First-principles data

amorphous In-Ga-Zn oxide (In:Ga:Zn = 2:3:1), H atom (neighbours Ga at 1.61 Å (which has 3 O), In at 2.09 Å (5 O); nearest O at 2.68 and 2.69 Å) at an O vacancy holding one H (charge +1; as H on metal; the missing O was bonded to 1 In and 2 Ga; nearest metals Ga at 1.7 Å, In at 2.0 Å, Ga at 2.8 Å, Ga at 2.9 Å and Ga at 3.3 Å) by LAK on r²SCAN geometries (remark: such values missed their lab check, which had only other elements; a learned potential made the glass) -> ²H quadrupole coupling constant C_Q 0.076 MHz, η (EFG) 0.22
F2/O-terminated TiN(111), the O filling every site of the would-be next N layer, adsorbed as the whole molecule, 1.08 per square nanometre by r²SCAN+rVV10 (remark: a lower site may have been missed; an idealized termination; at best metastable, as a reacted form is lower in r2SCAN+rVV10) -> E_def(surface) 0.00 eV, adsorbate strain energy (distortion/interaction analysis) 0.01 eV, E_int between the deformed adsorbate and surface -0.16 eV, E_ads,nl (nonlocal dispersion part of the adsorption energy) -0.08 eV, zero-point energy change upon adsorption (ΔZPE) 0.00 eV, highest-frequency harmonic mode of the adsorbate 712 1/cm
Mo (Im-3m, #229), platinum–vacancy defect pair (Pt(Mo)–V(Mo)), most stable configuration on the diffusion path by PBEsol (remark: a rival form or path lies close; this method missed its lab check) -> defect relaxation volume -6.9 Å³
ZrN (Fm-3m, #225), Cl trapped at a vacancy of N, Cl coordinated by 6 Zr and 12 N by RPBE on rescaled r²SCAN geometries (remark: not checked against measurements; the small cell strains the interstitial, raising its energy) -> binding energy of interstitial chlorine to the vacancy excluding ZPE (positive for attraction) 5.18 eV, zero-point-corrected vacancy binding energy E_bind of interstitial Cl (ZPE from r2SCAN, positive when binding is favorable) 5.19 eV
reaction Al(CH3CH(CH2)CH3)(CH2CHCH2)* → Al(CH2CHCH2)* + CH3CH(CH2)CH3* on Al/Ir-terminated IrAl(110) by RPBE//rev-vdW-DF2 (remark: this method puts whole depositions too far uphill) -> ΔEr (each adsorbed species calculated separately) 0.51 eV
Si(110), with one H on each top Si atom, after adsorbing 1.6 H per nm², 1.25 nm² cell by r²SCAN+rVV10 (remark: a rebuilt layer, which a real surface needn't reach) -> no. of broken back bonds (whole cell) 1
rock-salt AlN doped with 4.17 at.% Er (cation basis), zero stress, one Al46Er2N48 special quasirandom structure (SQS) by r²SCAN+rVV10 -> effective coordination number (ECN) of Al 5.9, mean bond length of aluminum atoms 2.030 Å, effective coordination number (ECN) of Er 6.0, mean bond length of erbium atoms 2.196 Å, effective coordination number (ECN) of N 5.9, mean bond length of nitrogen atoms 2.035 Å
one Cu atom on free-standing monolayer 1H-MoS2 with a 21.8° tilt boundary of pentagons and heptagons, with S-S bonds, at the transition state for passing through by r²SCAN+rVV10 -> E_def of the sheet 1.11 eV
α-cristobalite SiO2(101) with 4.9 single silanols per nm², O atom (in C6H20HfLaN3O2; bonded to Hf and La) of the adsorbed product of the step La-O-H* + Hf(NMe2)4 → La-O-Hf(NMe2)3* + HNMe2 (earlier: LaCp3 binds at O-H and loses Cp as CpH, then H2O replaces the grafted group's Cp with OH, releasing CpH (twice)), coverage 0.61 per nm² by r²SCAN+rVV10 (remark: the product may have lower forms) -> r(O-Hf) 1.88 Å, r(O-La) 2.24 Å, height h above the top non-H atom of the adsorbate-free slab 0.5 Å
gaseous IrF⁻, quartet, anion of: iridium monofluoride by ωB97X-D3(BJ) -> E_ZPE 0.027 eV, harm. freq. 439 1/cm
gas-phase dissociative ionization e⁻ + Si(OH)(OMe)2 → Si(OMe)2⁺ + OH + 2 e⁻ by r²SCAN-D4//ωB97X-D3(BJ) (remark: not checked against measurements) -> thermochemical threshold at 0 K 11.83 eV
gas-phase reaction SiCl3N(C(CH3)(NCH3))(CH3) → SiCl3NHCH3 + CH3NCCH2 by optB88-vdW//PBE0-D3(BJ) (remark: not checked against measurements) -> ΔH_298K of reaction 146.3 kJ/mol
Ce-doped polar orthorhombic Hf0.5Zr0.5O2 (Pca2₁) with Ce on 6.25% of cation sites, no applied stress, Hf15Zr15Ce2O64 quasirandom supercell (one configuration), homogeneous reversal via polar-spacer layer interchange by PBEsol (remark: the same calculation in r2SCAN+rVV10 missed its lab check; another path to the same state is lower; real films switch at far lower fields) -> intrinsic coercive field for forward switching, from the steepest slope of the energy path 15.5 MV/cm, backward intrinsic coercive field (maximum-slope estimate from the switching path) 15.4 MV/cm
gas-phase dissociative ionization e⁻ + Mo(C4H6)(CO)3 → Mo(CO)3 + 1,3-C4H6⁺ + 2 e⁻, ligand: butadiene by ωB97M-V//ωB97X-D3(BJ) (remark: not checked against measurements) -> thermochemical threshold at 0 K 11.09 eV
amorphous Al2O3 on amorphous InGaZn4O7, Ga atom (bonded to 4 O at 1.81 to 1.89 Å; 3.0 Å into the amorphous InGaZn4O7 from the interface) in a stack by HSE06 (remark: one small model of the interface) -> net charge on Ga from ground-state IAO population analysis 0.93 e
single gas-phase pair of neutral As and Te atoms, energy: CM frame, scattering: classical, potential: repulsive part, state: lowest found by scalar-relativistic CCSD(T) (remark: not checked against measurements) -> momentum-transfer cross section at 100 eV 4.89 Å², momentum-transfer cross section at 300 eV 3.07 Å²